InNaGeSiAs4 (I-4) by r2SCAN+rVV10 → net magnetization 0.00 μB per atom
löllingite (iron diarsenide) by r2SCAN's bands fitted to HSE06's (with spin-orbit coupling) → Eg used (HSE06+SOC, < 0 for band overlap) 1.29 eV